DFT results

compound; system; functional; remark; result
slab model of the orthorhombic Pca21 ZrO2 (111) surface (free-standing, 5 cation layers); polar axis c, with 2 × (O replaced by 2 F) on each face per 46 Å² cell; one-shot HSE06 on r²SCAN+rVV10 orbitals and geometries; "not checked against measurements; it may have no barrier to the lower form; only metastable"; change in ionization potential relative to the bare film (from the bulk VBM, averaged over both surfaces) 1.45 eV
OH-covered a-InGaZnO4 with 6.9 OH nm⁻²; reaction O-H* + MoO2Cl2 → O-MoO2Cl* + HCl (first ligand exchange), 1.16 nm² cell; RPBE//r²SCAN+rVV10; "r2SCAN+rVV10 missed its lab check on barriers; one patch of a glass that a learned potential made"; "surface reaction barrier from the adsorbed reactant, E_act 0.71 eV; apparent activation energy (TS relative to the separated reactants) 0.59 eV; reverse activation energy from the adsorbed products 0.37 eV; overall energy barrier including desorption (largest rise from any state to a later one) 0.71 eV"